We ran r²SCAN+rVV10 on rev-vdW-DF2 geometries on an ordered monolayer of the carboxylic acid C8H8O2 (R-COOH → RCOO* + ½ H2, R = benzyl) on bare NiAl(110) (remark: this kind of calculation missed its lab check) and found that its packing density with the lowest energy per molecule (out of 3.46 and 4.33) is 3.46 molecules/nm².

When an ordered monolayer of the phosphonic acid C11H26NO3P (R-PO(OH)2 → RPO3H* + ½ H2, R = 11-aminoundecyl) on bare Mo(110) is calculated with r²SCAN+rVV10 on rev-vdW-DF2 geometries (remark: this kind of calculation missed its lab check), the packing density with the lowest energy per molecule (out of 3.58, 4.09 and 4.77) is 4.77 molecules/nm².

We ran optB88-vdW on rev-vdW-DF2 geometries on an ordered monolayer of the phosphonic acid C6H2F5O3P (R-PO(OH)2 → RPO3H* + ½ H2, R = pentafluorophenyl) on clean ruthenium (0001) surface (remark: this kind of calculation missed its lab check) and found that its packing density with the lowest energy per molecule (out of 2.65, 3.17 and 3.97) is 3.97 molecules/nm².

We ran rev-vdW-DF2 on an ordered monolayer of the amine C18H39N (R-NH2 → RNH2*, R = octadecyl) on bare WC(0001), ending in W (remark: this kind of calculation missed its lab check) and found that its packing density with the lowest energy per molecule (out of 3.9, 4.55 and 5.47) is 3.90 molecules/nm².